- aniline adsorbed on bare TiN(100), coverage 0.86 per nm², intact: r²SCAN+rVV10 min. d(N–Ti), adsorbate N to surface Ti 2.37 Å, maximum change in C–N bond length upon adsorption 0.020 Å
- SiH3(NMe2) adsorbed on bare rutile TiO2(110), coverage 0.87 per nm², intact: r²SCAN+rVV10 (remark: at best metastable, as a reacted form is lower in r2SCAN+rVV10) min. d(N–Ti), adsorbate N to surface Ti 2.43 Å, maximum change in Si–N bond length upon adsorption 0.071 Å, maximum change in C–N bond length upon adsorption 0.039 Å, maximum change in Si–H bond length upon adsorption -0.019 Å